Simulation summary

[hybrid DFT (HSE06)] Lu2N (space group #164): electronic DOS in a window of about ±0.2 eV centered on the Fermi energy = 0.707 states/eV per atom, average Fermi velocity = 3.289 10⁵ m/s
[DFT (PBEsol)] LaCo2B2 (space group Fddd), on the lattice of YCo2B2: electronic DOS in a window of about ±0.2 eV centered on the Fermi energy = 0.425 states/eV per atom
[hybrid DFT (HSE06)] CdY2ScC (space group #123): electronic DOS in a window of about ±0.2 eV centered on the Fermi energy = 0.467 states/eV per atom, arithmetic mean of the Voigt and Reuss shear moduli = 64.83 GPa, Hill Young's modulus EH = 154.4 GPa, C11 = 166.0 GPa, C12 = 29.99 GPa, C13 = 43.16 GPa
[vdW-DF-C09] NbRuIrMo (space group #47): electronic DOS in a window of about ±0.2 eV centered on the Fermi energy = 1.002 states/eV per atom, average Fermi velocity = 5.338 10⁵ m/s